When ZrMoPt4Si6 [Pm] (-1.5% uniaxial strain along [001]) is calculated with GGA-PBEsol, the longest distance from Si to its first shell of neighbours is 2.899 Å and the mean transverse strain is 0.466 %.
We ran GGA-PBE on PtSi2Ti [Pmn2_1] (+1% biaxial strain in the (001) plane) and found that its longest distance from Si to its first shell of neighbours is 2.679 Å and its strain normal to the (001) plane is -0.830 %.
We ran GGA-PBE on Ge13Si3 [Cm] (-1% uniaxial strain along [010]) and found that its longest distance from Si to its first shell of neighbours is 2.458 Å and its mean transverse strain is 0.179 %.
When NbSi4TaTi2 [Pmmm] is calculated with GGA-PBE, the longest distance from Si to its first shell of neighbours is 2.986 Å.
When SiO2 [Pna21] (+3% biaxial strain in the (001) plane) is calculated with GGA-PBE, the longest distance from Si to its first shell of neighbours is 1.628 Å and the strain normal to the (001) plane is -0.217 %.
We ran GGA-PBEsol on CGe3Si3Sn [Cm] (+3% biaxial strain in the (001) plane) and found that its longest distance from Si to its first shell of neighbours is 2.418 Å and its strain normal to the (001) plane is -1.997 %.
We ran r²SCAN on MnP-type iridium monosilicide (at 7.5 GPa) and found that its longest distance from Si to its first shell of neighbours is 2.666 Å and its change in volume is -3.105 %.
We ran GGA-PBEsol on SiSn [Cm] (+3% biaxial strain in the (001) plane) (remark: doubtful) and found that its longest distance from Si to its first shell of neighbours is 3.253 Å.
When GeSiSn2 [Cm] (-0.8% uniaxial strain along [100]) is calculated with GGA-PBE, the longest distance from Si to its first shell of neighbours is 2.663 Å and the mean transverse strain is 0.170 %.
We ran GGA-PBE on Co4NiSi10 [C2/m] (-1.6% uniaxial strain along [001]) and found that its longest distance from Si to its first shell of neighbours is 2.707 Å and its mean transverse strain is 0.599 %.
When IrNiSi2 [Pmn21] is calculated with GGA-PBE, the longest distance from Si to its first shell of neighbours is 2.751 Å.
We ran GGA-PBEsol on Ge2SiN4 [Cc] (-0.5% biaxial strain in the (001) plane) and found that its longest distance from Si to its first shell of neighbours is 1.776 Å and its strain normal to the (001) plane is 0.322 %.
When Si5C4Ge [Imm2] (-2% uniaxial strain along [010]) is calculated with r²SCAN, the longest distance from Si to its first shell of neighbours is 1.934 Å and the mean transverse strain is 0.445 %.
When Si4TiV [Amm2] (+2.4% biaxial strain in the (010) plane) is calculated with GGA-PBEsol, the longest distance from Si to its first shell of neighbours is 3.210 Å and the strain normal to the (010) plane is -1.748 %.
We ran GGA-PBEsol on Co3NiSi8 [C2/m] (-0.5% biaxial strain in the (001) plane) and found that its longest distance from Si to its first shell of neighbours is 2.335 Å and its strain normal to the (001) plane is 0.496 %.
When O4SiSn [Cmmm] (+2% biaxial strain in the (001) plane) is calculated with GGA-PBEsol, the longest distance from Si to its first shell of neighbours is 1.860 Å and the strain normal to the (001) plane is -1.243 %.
When GeSi [Pmma] (-1% biaxial strain in the (001) plane) is calculated with GGA-PBE, the longest distance from Si to its first shell of neighbours is 2.413 Å and the strain normal to the (001) plane is 0.720 %.
We ran GGA-PBEsol on Sn2GeSiO8 [Cmm2] and found that its longest distance from Si to its first shell of neighbours is 1.864 Å.
When CGeSiSn [Cm] (+0.5% uniaxial strain along [001]) is calculated with GGA-PBE, the longest distance from Si to its first shell of neighbours is 1.868 Å.
When Hf3Si4Zr [Pmm2] is calculated with GGA-PBE, the longest distance from Si to its first shell of neighbours is 3.241 Å.
When GeO6Si2 [C222] (at 12 GPa) is calculated with GGA-PBEsol, the longest distance from Si to its first shell of neighbours is 1.596 Å and the change in volume is -9.702 %.
When C4GeSi4Sn [Imm2] is calculated with GGA-PBE, the longest distance from Si to its first shell of neighbours is 1.961 Å.
We ran GGA-PBEsol on CoPdSi2 [P21] (+1% biaxial strain in the (100) plane) and found that its longest distance from Si to its first shell of neighbours is 2.994 Å and its strain normal to the (100) plane is -1.152 %.
We ran GGA-PBEsol on Ge2Ni3PtSi2 [Pm] (+3% biaxial strain in the (001) plane) and found that its longest distance from Si to its first shell of neighbours is 2.832 Å and its strain normal to the (001) plane is -3.252 %.
When Co2Hf3Si3 [Cmcm] (-1% biaxial strain in the (001) plane) is calculated with GGA-PBE, the longest distance from Si to its first shell of neighbours is 2.945 Å and the strain normal to the (001) plane is 0.622 %.
When Ge2Pd5PtSi [Pm] (-2% uniaxial strain along [100]) is calculated with GGA-PBE, the longest distance from Si to its first shell of neighbours is 2.651 Å and the mean transverse strain is 0.938 %.
When orthorhombic SiSe2 [Ibam] is calculated with r2SCAN+D3(BJ), the longest distance from Si to its first shell of neighbours is 2.280 Å.
We ran r²SCAN on B27 titanium monosilicide and found that its longest distance from Si to its first shell of neighbours is 2.755 Å.
We ran GGA-PBE on NiPd4Si8Ti3 [Pm] (-1% uniaxial strain along [100]) and found that its longest distance from Si to its first shell of neighbours is 3.023 Å and its mean transverse strain is 0.400 %.
We ran GGA-PBE on GeNi3PtSi3 [Pm] (+1.6% biaxial strain in the (001) plane) and found that its longest distance from Si to its first shell of neighbours is 2.896 Å and its strain normal to the (001) plane is -1.700 %.
When HfTiSi2 [P21/m] (+1% biaxial strain in the (100) plane) is calculated with GGA-PBE, the longest distance from Si to its first shell of neighbours is 2.854 Å and the strain normal to the (100) plane is -0.522 %.
When GeN4Si2 [Imma] is calculated with GGA-PBE, the longest distance from Si to its first shell of neighbours is 1.927 Å.